DFT results

HSE06+D3(BJ) predicts that ZnCdTe2 (P-4m2) (remark: doubtful: it includes the strain energy of another functional's geometry) has an excess enthalpy over a mechanical mixture of F-43m CdTe and F-43m ZnTe of 9.341 meV/atom.